First-principles data

When heavily doped GaSb (F-43m) with 1.56% substitution of Ga by Ge ([Ge] = 2.7×10²⁰ cm⁻³) (periodic array of neutral dopants, at the undoped r2SCAN+rVV10 lattice, no spin-orbit coupling) is calculated with DFT (r2SCAN) (remark: not checked against measurements; the conduction band edge is ill-defined), the shift on doping of the lowest level into which the conduction band edge splits is -0.199 eV, the spectral weight of the lowest level into which the conduction band edge splits is 44 %, the shift on doping of the second-lowest level into which the conduction band edge splits is 0.056 eV and the spectral weight of the second-lowest level into which the conduction band edge splits is 52 %.